Computed values

- In-Ga-Zn oxide (amorphous, 2:1:1 metal atomic ratio), O atom (neighbours Ga at 1.86 Å (which has 4 O), Ga at 1.97 Å (5 O), In at 2.11 Å (6 O); 2.4 Å from the defect) at an O vacancy (charge 0; the missing O was bonded to 2 Ga and 1 Zn; nearest metals Zn at 1.5 Å, Ga at 1.6 Å, Ga at 2.3 Å, Ga at 2.5 Å and Ga at 3.4 Å): r2SCAN (remark: such values missed their lab check; a learned potential made the glass) quadrupole coupling C_Q of ¹⁷O 4.94 MHz, field-gradient asymmetry η 0.59
- reaction Ti(NH3)CpCl3* → Ti(HCl)(NH2)CpCl2* on N/Ti-terminated TiN(100): harmonic transition-state theory on RPBE//rev-vdW-DF2 (remark: probably too high; only an estimate, as no saddle converged) log10 of the forward rate constant in s⁻¹ (200 °C) -9.5, log10 of the forward rate constant in s⁻¹ (300 °C) -5.1, log10 of the forward rate constant in s⁻¹ (400 °C) -2.0, log10 of the backward rate constant in s⁻¹ (300 °C) 4.8
- amorphous In-Zn oxide (In:Zn = 1:3), O atom (bonded to 3 In and 1 Zn; to 3 In and 2 Zn without the defect; 2.66 Å from the defect) at an O vacancy holding one H (charge +1; as H on metal; the missing O was bonded to 3 In and 1 Zn; nearest metals Zn at 2.0 Å, In at 2.1 Å, In at 2.2 Å, In at 2.7 Å and Zn at 2.8 Å): r2SCAN (remark: such values missed their lab check; a learned potential made the glass) quadrupole coupling C_Q of ¹⁷O 5.58 MHz, field-gradient asymmetry η 0.71
- electron-impact fragmentation of CHF2Br gas into the cation CF2Br⁺ and the atomic anion H⁻: PBE0-D3(BJ)//ωB97X-D3(BJ) (remark: not checked against measurements) thermochemical threshold energy at 0 K 11.90 eV
- dissociation of adsorbed OH into H* and O* on Ru(0001) at an O precoverage of 7.9 nm⁻², slab area 1.02 × 10⁻¹⁴ cm² per cell: r2SCAN+rVV10//rev-vdW-DF2 (remark: not checked against measurements) reaction energy (each species adsorbed separately) 0.13 eV
- gas-phase abstraction Ni(acac)2 + Cl → Ni(CH3C(O)CHC(CH2)O)(acac) + HCl, acac: acetylacetonate: ωB97M-V//ωB97X-D3(BJ) Eckart tunneling factor at the highest transition state (100 °C) 1, Eckart tunneling factor at the highest transition state (200 °C) 1, Eckart tunneling factor at the highest transition state (300 °C) 1, Eckart tunneling factor at the highest transition state (400 °C) 1
- the reaction Al(Me-amd)I2* → AlI2* + Me-amd* on Al/Sc-terminated Al3Sc(111), Me-amd: N,N'-dimethylacetamidinate: harmonic transition-state theory on RPBE//rev-vdW-DF2 (remark: an adsorbate has partly split; DFT didn't follow the whole path) log10 of the forward rate constant in s⁻¹ (200 °C) -0.6, log10 of the forward rate constant in s⁻¹ (300 °C) 1.5, log10 of the forward rate constant in s⁻¹ (400 °C) 3.0
- reaction Al(CH3)3I* + TaI4* → Al(CH3)2I* + Ta(CH3)I4* on the Al-terminated Al3Ta(110) surface: harmonic transition-state theory on r2SCAN+rVV10//rev-vdW-DF2 (remark: the same calculation in rev-vdW-DF2 missed its lab check on barriers; only an estimate, as no saddle converged; further bonds break past the saddle) log10 of the forward rate constant in s⁻¹ (200 °C, per site at unit coverages) -1.7, log10 of the forward rate constant in s⁻¹ (300 °C, per site at unit coverages) 0.6, log10 of the forward rate constant in s⁻¹ (400 °C, per site at unit coverages) 2.3, log10 of the backward rate constant in s⁻¹ (300 °C, per site at unit coverages) 3.4
- Zr-substituted perovskite BaTiO3 (3 Zr on Ti sites per 8 formula units), stress-free monoclinic Cm structure, one SQS configuration: r2SCAN+rVV10 (remark: not checked against measurements) calculated band gap 3.01 eV
- amorphous In-Ga-Zn oxide (In:Ga:Zn = 3:1:2), Ga atom (bonded to 4 O at 1.83 to 1.89 Å) (the higher in coupling of 2 such), defect-free, quenched sample 5: LAK on r2SCAN geometries (remark: such values missed their lab check; a learned potential made the glass) quadrupole coupling C_Q of ⁷¹Ga 24.0 MHz
- clean Si(111)-2x2, adatom model, reaction SiH2Cl2(g) → SiHCl2* + H* (dissociative adsorption; SiHCl2 goes to the Si adatom and H to the Si rest atom) at an adatom and the nearest rest atom (bare Si and bare Si), slab model with a 1.54 nm² lateral cell: r2SCAN+rVV10 length of the new Si-Si bond in the product 2.34 Å, length of the new H-Si bond in the product 1.49 Å
- Al self-diffusion along the Σ5 (001) twist grain boundary in fcc Al: PBEsol (remark: the same calculation in r2SCAN missed its lab check) activation energy including any defect formation (along [310]) 0.58 eV, activation energy including any defect formation (along [-130]) 0.61 eV, activation energy in the easiest direction minus the bulk's -0.81 eV
- In-Ga-Zn oxide (amorphous, 1:2:1 metal atomic ratio), O atom (bonded to 1 In and 2 Zn at 1.90 to 2.05 Å), sample 1, generated by quenching, no defect introduced: HSE06 on r2SCAN geometries (remark: such values missed their lab check; a learned potential made the glass) quadrupole coupling C_Q of ¹⁷O 4.11 MHz
- amorphous phase of InGaZnO4 (270 K/ps quench), In atom (bonded to 6 O; 2.63 Å from the defect) at interstitial H (charge +1; as a hydroxyl; nearest metals Ga at 2.4 Å, In at 2.6 Å, In at 2.8 Å, Zn at 2.9 Å and Ga at 3.1 Å): r2SCAN (remark: such values missed their lab check, which had only other elements; a learned potential made the glass) quadrupole coupling C_Q of ¹¹⁵In 235 MHz, field-gradient asymmetry η 0.52
- pristine (0001) facet of h-La2O3, reaction La* + 3 HCl(g) + PEt3(g) → La vacancy holding 3 H + LaCl3(PEt3)(g) at a top La atom (originally bonded to 6 O), periodic surface cell, 1.20 nm² in area: HSE06-D3(BJ)//r2SCAN+rVV10 (remark: not checked against measurements) overall reaction energy per atom removed -2.42 eV
- single Cu adatom on monolayer MoS2 under 3% of biaxial tension: rev-vdW-DF2 (remark: the same calculation in r2SCAN+rVV10 missed its lab check on metal adatoms) adsorption energy from the free atom (negative if bound) -1.544 eV
- 1T-hafnium disulfide (P-3m1, #164), Ta_Hf center: r2SCAN+rVV10 (remark: the spin is unsure) unpaired electrons (charge +1) 0.0, unpaired electrons (charge 0) 1, unpaired electrons (charge -1) 2, local moment on the Ta atom (charge -1, in its PAW sphere) 0.70 μB
- clean AlAs(110), band of the rock of CH3 bonded to C (the highest in wavenumber of 3 such; one mode per cell) at the reacting site after the step AsH2C(CH3)3(g) → AsHC(CH3)3* + H* (at two bonded surface atoms (bare Al and bare As)), computational cell 1.4 nm² in area: rev-vdW-DF2 (remark: the product may have lower forms) harmonic wavenumber 1138 cm-1
- Ga substituting for one Pd atom at a depth of 2.3 Å in Pd(111): rev-vdW-DF2 height of Ga above the clean surface's top atoms -2.20 Å, displacement of Ga from the lattice site 0.06 Å, distance from Ga to the nearest Pd 2.68 Å, Bader charge of Ga 0.74 e, largest displacement of a host atom 0.04 Å
- monoclinic ZrO2(010) slab contacted on both sides by TiN(001), with a surplus of 5.5 O atoms nm⁻², N atom (bonded to 1 N at 1.37 Å and 3 Ti at 2.06 to 2.08 Å; bonded to the added N; in the electrode's outer plane) at interstitial N (0.7 Å outside the electrode's outer plane) in a stack: PBEsol ΔSCF on r2SCAN geometries (remark: atoms' shifts narrowly missed their lab check; one small model of the interface; includes a wider rearrangement of the stack) core-level N 1s binding energy (from the Fermi level, calibrated to one measured line) 397.56 eV, core-level N 1s binding-energy shift (relative to the mean line inside the electrode without the defect) 0.16 eV, initial-state part of the N 1s shift (relative to the mean line inside the electrode without the defect) -0.01 eV, final-state (screening) part of the N 1s shift (relative to the mean line inside the electrode without the defect) 0.17 eV
- W–S divacancy in freestanding monolayer 2H-WS2: dielectric-dependent range-separated hybrid r2SCAN (remark: such values missed their lab check) transition level above valence band (+1/0) 0.23 eV, transition level below conduction band (+1/0) 2.70 eV, transition level relative to the vacuum level (+1/0) -6.20 eV, transition level above valence band (0/-1) 1.70 eV, transition level below conduction band (0/-1) 1.22 eV, transition level relative to the vacuum level (0/-1) -4.73 eV
- polar orthorhombic zirconia, In_Zr center: r2SCAN with HSE06 band edges + a polaron self-interaction correction (remark: a charge may not be stable; this method missed its lab check on levels) zero phonon line (electron capture at charge 0) 4.69 eV, relaxation energy (electron capture at charge 0) 1.07 eV, mean phonon energy (electron capture at charge 0) 53 meV, lower bound on the Huang Rhys factor (electron capture at charge 0) 20.2, classical barrier to nonradiative capture (electron capture at charge 0) 3.09 eV, emission width at 300 K (electron capture at charge 0) 0.64 eV
- clean AlN (10-10) facet, reaction Ge (adatom) + Al (top layer) → Ge (top layer) + Al (adatom) (an adatom's exchange into the top layer), slab model with a 1.23 nm² lateral cell: r2SCAN+rVV10 (remark: not checked against measurements) activation barrier 2.47 eV, reverse barrier 1.16 eV
- β-Si3N4(0001) with 6.0 NH2 and 6.0 NH per nm², band of the N-H stretch of weakly hydrogen-bonded NH2 bonded to Hf and Si (the higher in wavenumber of 2 such; one mode per cell) at the reacting site after the step N-HfCl3* + NH3 → N-HfCl2(NH2)* + HCl (earlier: HfCl4 binds at N-H and loses Cl as HCl), 1.5 nm² cell: rev-vdW-DF2 (remark: the product may have lower forms) mean length of the stretching bonds 1.025 Å